First-principles data

InAgCu₆Ni₄Sn₄ (C2/m); PET-OMat-S (machine-learned potential) (remark: doubtful: the cell and its end members may not have kept one structure); energy of mixing ΔE_mix (reference states: AgCu₃Ni₂Sn₂ and InCu₃Ni₂Sn₂, both in space group R3̄m) 17.02 meV per atom